Calculated properties

WO2, sheet by optB88-vdW → valence band maximum below the vacuum level 6.80 eV
Bi2Te3, 2D slab by DFT-PBEsol → valence band maximum below the vacuum level 5.41 eV
In2Ga2SSe3, 2D slab, both in-plane lattice constants changed by +1.2% by DFT-PBE (remark: doubtful) → valence band maximum below the vacuum level 6.05 eV
In4Ga2Se5S, sheet, -0.75% biaxial strain in its plane by PBE+D3 (remark: doubtful) → valence band maximum below the vacuum level 5.82 eV
PbSnCl4, 2D slab, at the lattice parameters of PbSnBr4 by HSE06@PBE → valence band maximum below the vacuum level 7.46 eV
CdSMoO6, 2D slab by DFT-r2SCAN → valence band maximum below the vacuum level 9.14 eV
HfS2, sheet, +0.75% biaxial strain in its plane by DFT-PBE → valence band maximum below the vacuum level 6.45 eV
CdHgBr4, sheet by DFT-r2SCAN → valence band maximum below the vacuum level 7.48 eV
ZrSe3, sheet, +0.8% biaxial strain in its plane by DFT-r2SCAN → valence band maximum below the vacuum level 5.59 eV
ordered Sn0.5Ge0.5Se, 2D slab by DFT-HSE06 (remark: doubtful: the k-points may have missed a band edge, or a crossing of bands) → valence band maximum below the vacuum level 5.08 eV
Bi2S3, 2D slab by DFT-HSE06 → valence band maximum below the vacuum level 6.78 eV
CdGeI4, 2D slab by PW91 → valence band maximum below the vacuum level 5.86 eV
HfSSe, 2D slab by DFT-PBEsol → valence band maximum below the vacuum level 5.78 eV
ordered MoSe0.5S1.5, 2D slab, both in-plane lattice constants changed by -0.8% by DFT-PBE → valence band maximum below the vacuum level 5.69 eV
SnGaSbTe4, 2D slab by DFT-PBE (remark: doubtful: the k-points may have missed a band edge, or a crossing of bands) → valence band maximum below the vacuum level 4.78 eV
ordered InTe0.5Se0.5, 2D slab by DFT-PBE (remark: doubtful) → valence band maximum below the vacuum level 5.45 eV